{"formula": "Fe2MoAl", "sg": "No. 225", "case": "double counting: fixed, kelvin: 600", "xc": "r²SCAN+DMFT at 600 K with a fixed double counting", "DMFT magnetic-ion character of the band-edge states (lesser of the two edge values, 0 if there is no gap or a broad band defines it) [%]": 0.00}